First-principles data

| formula | symmetry | case | theory | remark | result |
|---|---|---|---|---|---|
| Ta$_2$TiC$_3$ (tantalum titanium carbide) | Immm | (010) surface plane, 8.9-Å-thick slab | WC | doubtful: it includes the strain energy of another functional's geometry | surface energy 1.79 J m⁻² |
| In$_2$AlGaAs$_3$Sb | Pm | - | DFT (PBEsol) | doubtful | G$_H$ 28.19 GPa; Hill-averaged Young's modulus 72.57 GPa; Poisson's ratio (Voigt–Reuss–Hill average) 0.287; Vickers hardness (empirical model) 4.256 GPa; longitudinal acoustic velocity (polycrystalline average) 4.253 km s⁻¹; S-wave velocity of the polycrystalline material 2.324 km s⁻¹ |